Simulation summary

According to DFT (r2SCAN), a (001)-oriented cubic RuSe₂ surface (slab thickness = 6.0 Å) has an ionization energy of 5.0 eV.

According to HSE12, a (110)-oriented cubic I1 K2 O6 Y1 surface (Fm-3m, cubic) (slab thickness = 11.6 Å) has an ionization energy of 6.9 eV.

At the rVV10 level, an ultrathin sheet of rhombohedral Hf3 S3 Se2 Te1 (R3, rhombohedral) (2L) (remark: doubtful) shows an ionization energy of 5.5 eV.

At the HSE12 level, a (11-20)-oriented rhombohedral Al1 B3 N4 surface (R3m, rhombohedral) (slab thickness = 5.4 Å) shows an ionization energy of 6.5 eV.

According to DFT (r2SCAN), selenium substituting for sulfur (next to 2 Hf and 1 Zr) in a sheet of Hf3 S8 Zr1 (1 in every 24 substituted) has an ionization energy of 6.7 eV.

At the hybrid DFT (HSE06) level, the (001) surface of NiV2O6 (C2/c) (8.0 Å film) shows an ionization energy of 9.2 eV.

At the hybrid DFT (HSE06) level, the (11-20) surface of PbSnPo2 (R-3m) (9.2 Å film) shows an ionization energy of 4.6 eV.

According to BEEF-vdW, the (100) surface of Cd2Hg3Te5 (Imm2) (9.2 Å film) has an ionization energy of 5.3 eV.